We ran DFT (r2SCAN) on Ga2Ti3O8 (R-3m) and found that its shear modulus is 41 GPa and its Young's modulus is 112 GPa.

When KTi5As6 (R-3m) is calculated with DFT (r2SCAN), the total magnetic moment per atom is 0.00 μB per atom.